DFT results

crystal & space group & case & theory & electron affinity [eV] \\
\hline
HfTiO4 & P2/c & (10-1) surface, ending in O over HfTiO2, from the bulk band edges & HSE06 & 2.64 \\
C20H12Cd3N14S6(11-1) surface & #2 & top layer S, then S and HS, from the bulk band edges & HSE06 & 3.59 \\
Cs2KTiF6 & Immm & (001) surface, ending in F over 2 Cs, from the bulk band edges & HSE06 & 0.04 \\
calcium aluminum oxide CaAl2O4 & #11 & (101) surface plane, top layer AlO, then AlO3, from the bulk band edges & r2SCAN & 0.27 \\
antifluorite Rb2O(331) surface & - & top layer Rb, then O, from the bulk band edges & r2SCAN+rVV10 & 0.30 \\
spodumene (AlLiSi2O6) & - & (11-1) surface plane, top layer Li, then O, from the bulk band edges & r2SCAN & 1.63 \\
ordered AlAs0.5P0.5(001) surface & #115 & top layer half a plane of Al, then As, from the bulk band edges & r2SCAN & 3.94 \\
silver fluoride AgF & #194 & (10-10) surface plane, top layer half a plane of F, then Ag, from the bulk band edges & r2SCAN & 6.03 \\
Ga8As7P & F-43m & (100) surface, ending in half a plane of Ga over As3P, from the bulk band edges & HSE06 & 3.48 \\
Fe2GeO4(001) surface & #88 & top layer half a plane of Fe2O4, then Ge, Fe2O4 and Ge, from the bulk band edges & r2SCAN+U & 4.68 \\
CuC5N2H5I & P-1 & (110) surface, ending in I over H, from the bulk band edges & r2SCAN+rVV10 & 4.28 \\
ordered AgGaTe1.5Se0.5(11-1) surface & #5 & top layer Te, then AgGa, from the bulk band edges & r2SCAN+rVV10 & 4.50 \\